Calculated properties

With DFT (PBE), we obtain for Li$_2$NiTiO$_4$ (Imma) a ΔH$_f$ of -2.1 eV/atom.

Calculations on Nb3SnH (P42/mmc) with DFT (r2SCAN) yield a ρ of 8.57 g/cm3, an E$_{hull}$ (compound itself excluded from the hull) of -48 meV/atom, a cohesive energy E$_c$ of 5.29 eV/atom and an electronic density of states at the Fermi level N(E$_F$) of 0.28 per eV per atom.

With DFT (PBEsol), we obtain for AgCrO2 (C2/m) a ΔH$_f$ of -1.4 eV/atom.

With DFT (PBE), we obtain for beta-Cr$_2$N a magnetic moment of 0.0 μB/atom.

With r2SCAN+U+rVV10, we obtain for VO$_2$F (Cc) a calculated band gap of 1.9 eV.

Calculations on Na2LiTaO4 (P2/c) with DFT (PBE) yield a magnetic moment of 0.0 μB/atom.

Calculations on CsFe2As2 (I4/mmm) with DFT (LDA) (remark: the magnetic order is undecided) yield a magnetic moment of 0.2 μB/atom.

With DFT (r2SCAN), we obtain for Ni3SiAs5 (Pmn21) a ΔH$_f$ of -0.2 eV/atom.

With DFT (r2SCAN), we obtain for Na2HfO3 (C2/c) a calculated band gap of 5.5 eV.

With DFT (r2SCAN), we obtain for Ra$_2$ThTiO$_6$ (Fm$\bar{3}$m) a magnetic moment of 0.0 μB/atom.

Calculations on BaMn$_2$AsO$_6$ (Cm) with DFT (r2SCAN) yield a site magnetic moment (max.) of 3.12 μB, a volume magnetization μ$_{0M}$ of 0.00 T and a ferromagnetic stabilization energy relative to the lowest competing magnetic order of -8 meV per magnetic atom.

With DFT (r2SCAN), we obtain for KCuF$_4$ (P$\bar{6}$2m) a ΔH$_f$ of -2.2 eV/atom.

Calculations on KNi$_5$ (P6/mmm) with DFT (r2SCAN) yield a volume of 14 A^3/atom.

With PBEsol+DMFT at 600 K, we obtain for RuNbO$_4$ (I4$_1$md) (double counting: following, kelvin: 600) a relative DMFT spectral weight of the magnetic ions at the poorer gap edge (taken as 0 for no gap or a gap set by a wide band) of 0.0 %.

Calculations on EuBe$_3$Al$_2$O$_7$ (P3m1) with DFT (r2SCAN) yield a volume of 9 A^3/atom.

Calculations on Cs$_2$CoF$_6$ (Fm$\bar{3}$m) with DFT (r2SCAN) yield a ρ of 4.13 g/cm3 and a cohesive energy E$_c$ of 3.84 eV/atom.

With r2SCAN+rVV10, we obtain for Cs$_4$Pt$_2$O (C2/m) a ρ of 7.91 g/cm3, an E$_{hull}$ (compound itself excluded from the hull) of 200 meV/atom and a cohesive energy E$_c$ of 3.02 eV/atom.

Calculations on alpha-HgS with r2SCAN+D4 yield a ΔH$_f$ of -0.2 eV/atom. Measurements on it find a formation enthalpy of -13.9 kcal/mol (cinnabar (red)).

Calculations on Sr$_2$CrOsO$_6$ (P4/mcc) (transition: Néel) with r2SCAN+U fit to orders yield a mean-field Néel temperature T_N from energy mapping of 911 K, a Curie-Weiss temperature from energy mapping of -1243 K, a spin-wave bandwidth (total-energy mapping method) of 173 meV and a magnon velocity v$_m$ by energy-mapping analysis of 57.0 km s⁻¹.

Calculations on Cr$_3$GaN (P$\bar{4}$m2) with DFT (r2SCAN) yield a ρ of 6.35 g/cm3, an E$_{hull}$ (compound itself excluded from the hull) of 41 meV/atom, a cohesive energy E$_c$ of 3.97 eV/atom and an electronic density of states at the Fermi level N(E$_F$) of 0.48 per eV per atom.

With hybrid DFT (HSE06), we obtain for Cs$_2$KCoF$_6$ (Fm$\bar{3}$m) a calculated band gap of 5.4 eV.

With DFT (LDA), we obtain for Bi2O2S (I4/mmm) a magnetic moment of 0.0 μB/atom.

Calculations on KNaO (P$\bar{4}$3m) with r2SCANh yield a calculated band gap of 3.2 eV.

With DFT (r2SCAN), we obtain for LuFe$_2$SiC (Cmcm) a magnetic moment of 0.0 μB/atom.